First-principles data

TiNb4O5 (space group P4/m, No. 83)
functional: Meep, on r²SCAN+U
extinction ratio of the wire-grid polariser at a wavelength of 365 nm: 21.1 dB
pass-axis transmittance of the wire grid at 365 nm: 64 %

half-Heusler HfRhSb (space group F-43m, No. 216)
functional: Meep, on r²SCAN with the gap of HSE06
extinction ratio of the wire-grid polariser at a wavelength of 365 nm: 53.0 dB
pass-axis transmittance of the wire grid at 365 nm: 55 %

Sc3Ru4Sn (space group R3)
functional: Meep, on r²SCAN
extinction ratio of the wire-grid polariser at a wavelength of 365 nm: 38.8 dB
pass-axis transmittance of the wire grid at 365 nm: 64 %

ScRu2Sb (space group Fm-3m, No. 225), gap: HSE06, wavelength: 365, period: 100, width: 30, height: 150
functional: Meep, on PBEsol
extinction ratio of the wire-grid polariser at a wavelength of 365 nm: 34.5 dB
pass-axis transmittance of the wire grid at 365 nm: 64 %

ZrGeTe (space group P4/nmm, No. 129)
functional: Meep, on r²SCAN
extinction ratio of the wire-grid polariser at a wavelength of 365 nm: 34.7 dB
pass-axis transmittance of the wire grid at 365 nm: 64 %

TiTaRe2 (space group Fm-3m, No. 225), gap: HSE06, wavelength: 365, period: 100, width: 30, height: 150
functional: Meep, on PBEsol
extinction ratio of the wire-grid polariser at a wavelength of 365 nm: 48.8 dB
pass-axis transmittance of the wire grid at 365 nm: 58 %

TaW2Si6 (space group I4/mmm, No. 139)
functional: Meep, on r²SCAN
extinction ratio of the wire-grid polariser at a wavelength of 365 nm: 59.8 dB
pass-axis transmittance of the wire grid at 365 nm: 57 %

W4Re3CN2 (space group P-6m2, No. 187)
functional: Meep, on r²SCAN
extinction ratio of the wire-grid polariser at a wavelength of 365 nm: 64.5 dB
pass-axis transmittance of the wire grid at 365 nm: 58 %